When orthorhombic NbSi4Ti3 (Pmmm) (+0.5% biaxial strain in the (001) plane) is calculated with GGA-PBEsol, the lattice constant a is 3.567 Å, the lattice constant b is 4.334 Å, the lattice constant c is 7.529 Å, the density is 4.978 g/cm³, the mean distance to the nearest neighbour is 2.584 Å and the shortest distance from Nb to its first shell of neighbours is 2.621 Å.
When rhombohedral Al3As2Ga2P3 (R3m) (+2.25% uniaxial strain along [0001]) is calculated with GGA-PBE, the lattice constant a is 3.942 Å, the lattice constant c is 49.58 Å, the density is 3.458 g/cm³, the mean distance to the nearest neighbour is 2.425 Å, the shortest distance from As to its first shell of neighbours is 2.449 Å and the longest distance from As to its first shell of neighbours is 2.521 Å.
When monoclinic AgCrO2 (C2/m) (+0.75% biaxial strain in the (010) plane) is calculated with GGA-PBEsol, the lattice constant a is 5.020 Å, the lattice constant b is 2.949 Å, the lattice constant c is 6.480 Å, the density is 6.849 g/cm³, the mean distance to the nearest neighbour is 2.010 Å and the shortest distance from Cr to its first shell of neighbours is 1.974 Å. When unstrained AgCrO2 (R-3m) is measured, the density is 6850 kg/m³.
We ran GGA-PBE on Co4SiSb2 (I4/mcm) and found that its lattice constant a is 9.322 Å and its lattice constant c is 4.588 Å.